Calculated properties

optB88-vdW//r2SCAN+rVV10 gives the reaction O-H* + RuO4 → O-RuO3(OH)* at a full inhibitor layer of (dimethylamino)dimethyl(octyl)silane (bound by SiMe2(nOct)(NMe2) + H* → SiC10H23* + C2H7N; 2.8 per nm²), less one molecule per cell, on amorphous SiO2 with 4.1 OH per nm² (1.45 nm² cell) (remark: not checked against measurements; an unconfirmed saddle; one patch of a glass that a learned potential made; the reference layer relaxed to a lower form; the slab has a lower form) a transition-state energy (relative to the separated reactants) of 0.76 eV, an activation barrier (from the adsorbed state) of 1.33 eV and a shift of the transition-state energy by the inhibitor (inhibited less uninhibited surface, each at its best site) of 0.23 eV.

transition-state theory on rev-vdW-DF2//r2SCAN+rVV10 gives the reaction MoOCl4 → MoOCl3* + Cl* on amorphous InGaZnO₄ surface with an OH density of 6.9 nm⁻² (surface cell area 1.16 nm², p = 10 Pa) (remark: this method missed its lab check on sticking probabilities; a higher saddle may lie on the way; one patch of a glass that a learned potential made; other bonds change too; the slab has a lower form) a log10 of the reverse rate constant in s⁻¹ (250 °C) of 11.1.

transition-state theory on optB88-vdW//r2SCAN+rVV10 predicts that tricarbonyl(trimethylenemethane)ruthenium adsorbed on a full inhibitor layer of aniline (bound by aniline → C6H6N* + ½ H2; 4.0 per nm²), less one molecule per cell, on Ru(0001)-(2×2)-O (0.25 ML, hcp sites) (1.76 nm² surface unit cell) (remark: not checked against measurements; with estimated vibrations) has a Arrhenius activation energy of molecular desorption (250 °C) of 1.03 eV, a log10 of the rate constant of molecular desorption in s⁻¹ (150 °C) of 5.3, a log10 of the rate constant of molecular desorption in s⁻¹ (250 °C) of 7.7 and a log10 of the rate constant of molecular desorption in s⁻¹ (350 °C) of 9.2.

RPBE//r2SCAN+rVV10 gives an inhibitor layer of 1,3-diisopropylimidazol-2-ylidene (bound by IiPr → C9H15N2* + ½ H2) on bare TiN(100) (1.78 nm² cell) (remark: r2SCAN+rVV10 missed its lab check on layers' densities and losses; its electronic state is in doubt) a reaction energy per added molecule (from 0 to 0.6 per nm²) of 0.47 eV.

r2SCAN+rVV10 gives the reaction N-H* + Hf(NMe2)4 → N-Hf(NMe2)3* + HNMe2 (Hf(NMe2)4 = tetrakis(dimethylamido)hafnium) at a full inhibitor layer of benzoic acid (bound by PhCOOH + NH2* → C7H5O2* + NH3; 4.3 per nm²), less one molecule per cell, on amorphous Si3N4 with 4.3 NH2 and 4.3 NH per nm² (1.16 nm² cell) (remark: one patch of a glass that a learned potential made; the slab has a lower form) a Bader charge of the reacting H atom at the transition state of 0.48 e and a Bader charge of the reacting Hf atom at the transition state of 2.52 e.

transition-state theory on rev-vdW-DF2//r2SCAN+rVV10 predicts that HfCl4 adsorbed on a full inhibitor layer of benzotriazole (bound by benzotriazole + OH* → C6H4N3* + H2O; 4.2 per nm²), less one molecule per cell, on amorphous HfO₂ surface with an OH density of 6.7 nm⁻² (surface cell area 1.19 nm², p = 10 Pa) (remark: not checked against measurements; it binds more strongly between the inhibitors; one patch of a glass that a learned potential made; rates may be too high at low temperature; with estimated vibrations) has a log10 of the equilibrium fractional coverage by the intact molecule, ignoring reactions (250 °C) of -6.5.

transition-state theory on r2SCAN+rVV10 predicts that the reaction HfCl4 → HfCl3* + Cl* at a full inhibitor layer of octylphosphonic acid (bound by OctPO3H2 → PC8H18O3* + ½ H2; 5.4 per nm²) on clean (111) facet of Cu (surface cell area 1.48 nm², p = 10 Pa) (remark: not checked against measurements; from a constrained structure, not a true saddle; the inhibitors move aside, over an unknown barrier; the top may be a constrained point on the way into the layer; with estimated vibrations) has a log10 of the prefactor of the reaction from the adsorbed state in s⁻¹ (250 °C) of 13.1.

optB88-vdW//r2SCAN+rVV10 gives the reaction O-[C3H9Si]* + HfCl4 → O-HfCl3* + [C3H9Si]Cl at a full inhibitor layer of (dimethylamino)trimethylsilane (bound by SiMe3(NMe2) + H* → SiC3H9* + C2H7N; 2.3 per nm²) on hydroxylated rutile SnO2(110), with 4.7 terminal OH and 4.7 bridging OH per nm² (1.29 nm² cell) (remark: not checked against measurements; sensitive to the slab's thickness) a reaction energy (from the separated reactants to the adsorbed products) of -0.04 eV and a reaction energy (from the separated reactants to the separated products) of -0.05 eV.

rev-vdW-DF2//r2SCAN+rVV10 gives the reaction [C3H5O]* + HfCl4 → Cl* + [C3H5O]HfCl3 at a full inhibitor layer of acetone (bound by acetone → C3H5O* + ½ H2; 4.7 per nm²) on clean (110) facet of W (1.48 nm² surface unit cell) (remark: not checked against measurements) a reaction energy (from the separated reactants to the separated products) of -0.09 eV.

transition-state theory on r2SCAN+rVV10 predicts that the reaction O-[C6H11]* + MoO2Cl2 → O-MoOCl2(O[C6H11])* at a full inhibitor layer of 3-hexyne (bound by hexyne + H* → C6H11*; 2.7 per nm²) on amorphous WO3 with 4.1 OH per nm² (a model of tungsten's native oxide) (1.46 nm² cell, gas at 10 Pa) (remark: not checked against measurements; a surface atom is drawn up, over an unknown barrier; from a constrained structure, not a true saddle; its electronic state is in doubt; one patch of a glass that a learned potential made; with estimated vibrations) has a log10 of the prefactor of the reaction from the adsorbed state in s⁻¹ (400 °C) of 12.3 and a log10 of the rate constant of the reaction from the adsorbed state in s⁻¹ (400 °C) of -6.5.

rev-vdW-DF2//r2SCAN+rVV10 predicts that the reaction [C3H9O3Si]* + MoCl5 → Cl* + [C3H9O3Si]MoCl4* at a full inhibitor layer of trimethoxy(propyl)silane (bound by Si(nPr)(OMe)3 → SiC6H15O3* + ½ H2; 1.4 per nm²), less one molecule per cell, on bare Co(0001) (1.47 nm² cell) (remark: not checked against measurements; its electronic state is in doubt; other bonds change too) has a reaction energy (from the separated reactants to the adsorbed products) of -5.10 eV.

rev-vdW-DF2//r2SCAN+rVV10 gives the reaction Ru(tmm)(CO)3 → Ru(tmm)(CO)2* + CO (Ru(tmm)(CO)3 = tricarbonyl(trimethylenemethane)ruthenium) at a full inhibitor layer of pyridine (bound by pyridine → C5H4N* + H*; 2.0 per nm²) on a-MoO₃ with 4.1 OH/nm² (Mo native oxide model) (1.46 nm² surface unit cell) (remark: not checked against measurements; its electronic state is in doubt; one patch of a glass that a learned potential made) a transition-state energy (relative to the separated reactants) of 0.93 eV, a shift of the transition-state energy by the inhibitor (inhibited less uninhibited surface, each at its best site) of 0.07 eV, a reaction energy (from the separated reactants to the adsorbed products) of 0.65 eV and a reaction energy (from the separated reactants to the separated products) of 0.99 eV.

transition-state theory on r2SCAN+rVV10 gives MoCl5 adsorbed on a full inhibitor layer of octylphosphonic acid (bound by OctPO3H2 → PC8H18O3* + ½ H2; 5.9 per nm²), less one molecule per cell, on clean (110) facet of Mo (1.54 nm² surface unit cell) (remark: not checked against measurements; each molecule is taken to wait as the bound ion; the adsorbed precursor is ionized, so this holds only at about one per cell; the reference layer relaxed to a lower form; with estimated vibrations) a Arrhenius activation energy of molecular desorption (400 °C) of 1.47 eV, a log10 of the prefactor of molecular desorption in s⁻¹ (400 °C) of 16.8, a log10 of the rate constant of molecular desorption in s⁻¹ (250 °C) of 2.7, a log10 of the rate constant of molecular desorption in s⁻¹ (400 °C) of 5.9 and a log10 of the rate constant of molecular desorption in s⁻¹ (550 °C) of 7.8.

transition-state theory on optB88-vdW//r2SCAN+rVV10 predicts that the reaction C4H12NSi* + H2 → C4H13NSi + H* at a full inhibitor layer of bis(dimethylamino)dimethylsilane (bound by SiMe2(NMe2)2 + H* → SiC4H12N* + C2H7N; 2.8 per nm²) on Co native oxide surface model: wurtzite CoO(0001), 5.7 OH/nm², all bridging (surface cell area 1.40 nm², p = 10 Pa) (remark: r2SCAN+rVV10 missed its lab check on layers' densities and losses; a higher saddle may lie on the way; this method nearly closes the oxide's gap; with estimated vibrations) has a log10 of the net rate per site in s⁻¹, ignoring competing reactions (150 °C) of -24.1, a log10 of the net rate per site in s⁻¹, ignoring competing reactions (250 °C) of -19.0, a log10 of the net rate per site in s⁻¹, ignoring competing reactions (350 °C) of -15.5 and a log10 of the net rate per site in s⁻¹, ignoring competing reactions (450 °C) of -12.9.

r2SCAN+rVV10 predicts that the reaction MoCl5 → MoCl4* + Cl* on bare cubic TaN(100), distorted (1.54 nm² surface unit cell) (remark: this method missed its lab check on barriers; from a constrained structure, not a true saddle; includes a rearrangement of the surface; the ideal slab's distortion is peculiar to this cell) has an activation barrier (from the adsorbed state) of 0.86 eV.

ωB97M-V//r2SCAN+rVV10 predicts that bis(ethylcyclopentadienyl)ruthenium adsorbed on hydroxylated hexagonal La₂O₃(0001) (10.0 OH/nm²) (1.20 nm² surface unit cell) (remark: not checked against measurements; the slab has a lower form; the surface has many forms, and lower ones may exist) has a molecular adsorption energy (negative if bound) of -1.03 eV.

transition-state theory on optB88-vdW//r2SCAN+rVV10 predicts that the reaction O-H* + HfCp(OMe)3 → O-Hf(C5H5)(OMe)2* + MeOH (HfCp(OMe)3 = (cyclopentadienyl)trimethoxohafnium) on disordered RuO₂/Ru(0001) with 3.8 OH nm⁻², a stand-in for ruthenium's native oxide (surface cell area 1.57 nm², p = 10 Pa) (remark: r2SCAN+rVV10 missed its lab check on sticking probabilities; a by-product's leaving isn't counted; a structure isn't fully relaxed; assumes that the by-product leaves before the product settles; includes a change of the surface's moments; includes a rearrangement of the surface; its electronic state is in doubt; no saddle was found; one patch of a glass that a learned potential made; the path is probably at a poor site; with estimated vibrations) has a log10 of the net rate per site in s⁻¹, ignoring competing reactions (150 °C) of -1.2, a log10 of the net rate per site in s⁻¹, ignoring competing reactions (250 °C) of 2.3, a log10 of the net rate per site in s⁻¹, ignoring competing reactions (350 °C) of 3.5 and a log10 of the net rate per site in s⁻¹, ignoring competing reactions (450 °C) of 2.8.

optB88-vdW//r2SCAN+rVV10 predicts that the reaction SiH2Cl2 → SiH2Cl* + Cl* (with one of the surface's OH pulled off it and onto the Si, so that the unit has no bond to the surface) on amorphous Al₂O₃ surface with an OH density of 7.2 nm⁻² (1.11 nm² surface unit cell) (remark: not checked against measurements; a product has no bond to the surface, and might desorb; one patch of a glass that a learned potential made; other bonds change too; the slab has a lower form) has a reaction energy (from the separated reactants to the adsorbed products) of -0.88 eV.

transition-state theory on rev-vdW-DF2//r2SCAN+rVV10 gives the reaction O-H* + MoCl5 → O-MoCl4* + HCl on OH/H-terminated Si₀.₅Ge₀.₅(100) (Si-OH and Ge-H on every dimer, alternating from side to side along the row) (surface cell area 1.22 nm², p = 10 Pa) (remark: this method missed its lab check on sticking probabilities; one random arrangement of the alloy) a log10 of the net rate per site in s⁻¹, ignoring competing reactions (150 °C) of 4.2, a log10 of the net rate per site in s⁻¹, ignoring competing reactions (250 °C) of 4.1, a log10 of the net rate per site in s⁻¹, ignoring competing reactions (350 °C) of 4.1 and a log10 of the net rate per site in s⁻¹, ignoring competing reactions (450 °C) of 4.0.